Calculated properties

Calculations on a near-interface V_Ga at the Al₂O₃/In₀.₅Ga₀.₅As(001) interface, As-terminated (8.4 Å into the In0.5Ga0.5As from interface 2, the lower As-terminated (001) face of In0.5Ga0.5As against Al2O3, at a site bonded to 4 As) with TASK (remark: one site in one model; a metastable level in HSE06; the defect moves or rebonds away from this site; not converged with the cell's size; the same calculation in HSE06 missed its lab check) yield a defect transition level (+1/0) above E_V of In₀.₅Ga₀.₅As of 0.75 eV.